ordered Sn₀.₂₅Si₀.₇₅ (Pmma), neutral Sn interstitial, 32-atom supercell, Si-rich conditions by PBE -> formation enthalpy 1.52 eV
HfZrO4 (Pban) by PBE -> ΔEf -3.47 eV atom⁻¹
ordered Sn₀.₂₅Si₀.₇₅O₂ (P2) by SevenNet-0+D3(BJ) (machine-learned potential) -> Voigt–Reuss–Hill shear modulus 126.9 GPa, aggregate Young's modulus Y (VRH) 322.3 GPa, ω_max(Γ) of the simulation cell 860.0 cm^-1, formation energy referenced to the Pbcn phases of SnO₂ and SiO₂ 81.96 meV/atom, Poisson's ratio νH in the Hill approximation 0.270, speed of sound (longitudinal, polycrystalline) 8.787 km s⁻¹
BaAu5 (P6/mmm), Sr substituting for Ba, 1 in 6 by PBEsol -> ΔE_sub 0.01 eV
WHfTe₈ (P422), (100) surface plane, 19.8 Å slab by RPBE -> surface energy γ 0.10 J/m²
cubic RbBH4 (F-43m), (001) surface, 13.9 Å film by PBE -> VBM depth below vacuum 6.55 eV
PbMg (Pmma), (001) surface plane, 5.3 Å slab by LDA -> density of electronic states g(E) within roughly 0.2 eV on either side of the Fermi level 0.513 states/eV per atom
Ti4C3 (R-3m), N substituting for C (6-fold site), 1 in 12 by MACE-MPA-0 (machine-learned potential) -> ΔE_sub -1.30 eV
zinc silicon nitride (R3̄m) by PBEsol (remark: doubtful) -> ΔEf -0.47 eV atom⁻¹
WMoSe2Te2 (P3m1), neutral Se vacancy (next to 3 Mo), 24-atom cell, from the pure elements by PET-OMat-S (machine-learned potential) (remark: doubtful: it includes the strain energy of another functional's geometry) -> formation enthalpy 3.07 eV
MgSbSe₃ (R3̄), 2D sheet, 2 layers thick by PBE+D3 -> theoretical energy band gap 0.99 eV
chalcopyrite MgSiAs2 (I-42d), (110) surface, 4.2 Å film by r2SCAN+rVV10 -> VBM depth below vacuum 5.64 eV